{"compound": "C6H28N6S6Sn2", "space_group": "P-1, #2", "method": "r²SCAN", "lowest optical-branch frequency at the BZ center (negative for an imaginary mode) [cm^-1]": 40.24}
{"compound": "CaAl2As2", "space_group": "R-3m", "method": "PBEsol", "lowest optical-branch frequency at the BZ center (negative for an imaginary mode) [cm^-1]": 87.89}
{"compound": "W2Ta3Ni", "space_group": "P4/mmm", "method": "EAM (force field)", "lowest optical-branch frequency at the BZ center (negative for an imaginary mode) [cm^-1]": 76.37}
{"compound": "Fe3N2", "space_group": "R-3c, #167", "method": "PBEsol", "lowest optical-branch frequency at the BZ center (negative for an imaginary mode) [cm^-1]": 176.3}
{"compound": "HfCr3Al2C2", "space_group": "P3m1", "method": "HSE06", "lowest optical-branch frequency at the BZ center (negative for an imaginary mode) [cm^-1]": 91.74}
{"compound": "Ca2WTiO6", "space_group": "C2/m, #12", "method": "HSE06", "lowest optical-branch frequency at the BZ center (negative for an imaginary mode) [cm^-1]": 82.98}
{"compound": "PuIr3B2", "space_group": "P6/mmm, #191", "system": "(0001) plane strained biaxially by +0.8%", "method": "PBEsol", "lowest optical-branch frequency at the BZ center (negative for an imaginary mode) [cm^-1]": 85.87}
{"compound": "Sc4IrCo", "space_group": "P4/mmm, #123", "method": "PBEsol", "lowest optical-branch frequency at the BZ center (negative for an imaginary mode) [cm^-1]": 55.72}
{"compound": "Mg4LaGe3", "space_group": "P4/mmm, #123", "method": "PET-OMat-S (machine-learned potential)", "lowest optical-branch frequency at the BZ center (negative for an imaginary mode) [cm^-1]": 66.25}
{"compound": "C4F6", "space_group": "R-3m", "system": "+2% biaxial strain in the (0001) plane", "method": "r2SCAN+D3(BJ)", "lowest optical-branch frequency at the BZ center (negative for an imaginary mode) [cm^-1]": -41.32}
{"compound": "WTa2Al8", "space_group": "C2/m", "method": "PET-MAD-S 1.6 (machine-learned potential)", "lowest optical-branch frequency at the BZ center (negative for an imaginary mode) [cm^-1]": 101.5}
{"compound": "BaAg2", "space_group": "P6/mmm", "method": "PBEsol", "lowest optical-branch frequency at the BZ center (negative for an imaginary mode) [cm^-1]": 68.79}